Crystal; Symmetry; Case; Functional; Remark; Result
reaction AlCpCl2* → AlCl2* + (Cp)* on Al-terminated γ-TiAl(110); -; -; optB88-vdW//rev-vdW-DF2; the same calculation in rev-vdW-DF2 missed its lab check; "forward activation barrier from the adsorbed reactant 0.39 eV; TS energy vs. gas-phase reactant -1.66 eV"
half-reaction [Fe(OH)₂(H₂O)₄]⁺(aq) + e⁻ → [Fe(OH)₂(H₂O)₄](aq); -; -; ωB97M-V/SMD//B3LYP-D4 with 12 explicit outer waters; the method's mean absolute error on like measurements is 0.19 V; standard potential E° vs. SHE 0.33 V
the reaction cyclo[C(CH2CH3)(O)CHCHCHCHCH]* + O* → cyclo[C(CH2CH3)(O)CHCCHCHCH]* + OH* on Ru(0001); -; -; RPBE//rev-vdW-DF2; -; E_act vs. separately adsorbed reactants 1.79 eV
aqueous oxidation of the Si-H bond of SiH(SiH3)2-H (a cluster model of silicon) by H2O2 with NH3; -; 3 additional explicit water molecules, 1 M preassociated etchant, stepwise oxidation; DLPNO-CCSD(T)/CBS//B3LYP-D4 plus ωB97M-V/SMD solvation; this method missed its lab check; "Gibbs free energy of activation ΔG‡ at 25 °C for the greatest climb from the reactants or any previously reached minimum 104.7 kJ mol⁻¹; per-bond log10 TST rate (rate in s⁻¹) for 1 M preassociated etchant at T = 25 °C -5.5"
rhombohedral ZnInGaO₄; R3m, #160; gold dopant on a gallium site, modeled as ordered, uncharged defects at 1E20/cm³; r2SCAN + T-matrix and Boltzmann transport; "this method missed its lab check; the real, disordered material conducts heat much less well"; "mean phonon-defect scattering rate at 0.5 THz (mass perturbation only) 0.020 ns⁻¹; mean phonon-defect scattering rate at 1 THz (mass perturbation only) 0.35 ns⁻¹; mean phonon-defect scattering rate at 1.5 THz (mass perturbation only) 2.3 ns⁻¹; mean phonon-defect scattering rate at 2 THz (mass perturbation only) 9.7 ns⁻¹; mean phonon-defect scattering rate at 3 THz (mass perturbation only) 20 ns⁻¹; mean phonon-defect scattering rate at 4 THz (mass perturbation only) 45 ns⁻¹"
α-cristobalite SiO₂(101) with a single-silanol density of 4.9 nm⁻²; -; band of the antisymmetric deformation of CH3 bonded to N (8 modes per cell) at the reacting site after the step O-H* + HfCp(NMe2)3 → O-Hf(C5H5)(NMe2)2* + HNMe2, lateral cell size 1.6 nm²; PBEsol; "such values missed their lab check in r2SCAN+rVV10; the product may have lower forms"; mean harmonic wavenumber weighted by IR intensity 1415 cm^-1
(001)-stacked superlattice of perovskite-structured SrTiO₃ and SrHfO₃; -; unstressed stack of alternating 1- and 1-cation-plane slabs, Pc; r2SCAN+rVV10; "not checked against measurements; its symmetry isn't settled"; theoretical band gap 2.88 eV
GaCl₃ on a distorted clean cubic TaN(100) surface; -; intact molecule, surface coverage 0.65 nm^-2; r2SCAN+rVV10; "this method missed its lab check; partly dissociated, with a bond stretched by over 18%; the thin slab distorts; counts from the monomer, though the vapour can be largely dimers; the surface is metastable, as it has a lower form; at best metastable, as a reacted form is lower in r2SCAN+rVV10"; energy of adsorption, negative when adsorption is favorable -4.28 eV
Si(100)-(2×1) with the dangling bond of each dimer atom saturated by H; -; "band of the antisymmetric C-H stretch of CH2 bonded to C and Si (mixed with the antisymmetric C-H stretch of CH2 bonded to two C; one mode per cell) at the reacting site after the step Si-H* + Si(nPr)(OMe)3 → Si-Si(nPr)(OMe)2* + MeOH, lateral cell size 1.2 nm²"; r2SCAN+rVV10; the product may have lower forms; "band position (harmonic approximation) 3043 cm^-1; 0→1 transition wavenumber (Morse oscillator estimate) 2913 cm^-1; harmonic wavenumber ν̃ of the deuterated analogue (D instead of H) 2251 cm^-1"
a free-standing (0001) film of 6 cation layers cut from wurtzite (P63mc) AlN; -; 2×2 cell, with 3 × (Cl⁻ added on the positive face and H⁺ added on the negative face) per 33 Å² cell; one-shot HSE06 on r2SCAN+rVV10 orbitals and geometries; "this method missed its lab check; sensitive to the arrangement of H; the k-mesh can miss a band edge"; "ionization energy from the bulk VBM at the positive polar surface 9.27 eV; ionisation energy I from bulk Ev at the surface with negative bound charge 4.83 eV"
hydrogen–vanadium neutral-atom pair in isolation; -; lowest potential curve found, separated-atom asymptote set to zero; scalar-relativistic Hartree-Fock; not checked against measurements; "two-body interaction energy at 0.6 Å separation 39.05 eV; two-body interaction energy at 0.7 Å separation 23.85 eV; two-body interaction energy at 0.8 Å separation 15.23 eV; two-body interaction energy at 0.9 Å separation 9.617 eV; two-body interaction energy at 1 Å separation 5.813 eV; two-body interaction energy at 1.1 Å separation 3.185 eV"
a single Cu adatom on one layer of pseudomorphic Ru on Cu(111); -; -; PBEsol; "the adatom is metastable, as it's lower once it enters or rearranges the surface; the adatom is partly embedded, or the surface buckles under it; the added element's arrangement is assumed"; "shortest adatom–Ru bond length at the global-minimum site 2.43 angstrom; adsorption height at the most stable site, measured from the clean surface's topmost atom 1.80 angstrom; net atomic charge from Bader analysis at the most stable site 0.11 e; magnitude of the Hirshfeld atomic spin population N↑ − N↓ of the adatom at the minimum-energy site 0.03 Bohr magnetons"
H loss from SiH₂Cl* to give SiHCl* and H* on the Si-terminated (210) facet of HfSi (axis convention b < c < a); -; -; harmonic transition-state theory on RPBE//rev-vdW-DF2; -; "200 °C forward rate constant, log10(k/s⁻¹) 10.2; 300 °C forward rate constant, log10(k/s⁻¹) 10.7; 400 °C forward rate constant, log10(k/s⁻¹) 11.1; log10 of the reverse rate constant in s⁻¹ at 300 °C, per site at unit coverages 11.0"
tetragonal HfSiO₄; I4₁/amd, #141; nitrogen dopant on an oxygen site next to the hydrogen interstitial, charge state 0, C1 symmetry; r²SCAN; -; "bond length r(H–N) in the defect centre 1.025 angstrom; H···O distance from the defect H atom to the nearest acceptor it points toward 2.118 angstrom; total spin moment m_spin 0 Bohr magnetons"
P42/nmc Y:HfO₂ (6.25% Y on the cation sublattice, 1.56% compensating V_O on the O sublattice, dopants filling adjacent (010) cation planes in sequence, indexed in the polar-phase cell); -; Hf₃₀Y₂O₆₃ supercell, cell shape and volume relaxed to zero stress; r2SCAN+rVV10; "this method missed its lab check; the tetragonal cell is distorted, and is tetragonal only on average"; ΔE relative to the polar Pca2_1 phase 45.0 meV per formula unit
monoclinic HfO2; P21/c; La on Hf's site next to a vacancy of O, charge 0, spin 1/2, on the O site with 3 Hf at a mean 2.08 Å, about C1 symmetry, nucleus: O with 4 Hf at 2.12 to 2.29 Å, 2.12 Å from the atom with the most spin; HSE06; -; integrated p spin density inside the atomic PAW sphere 0.009 electrons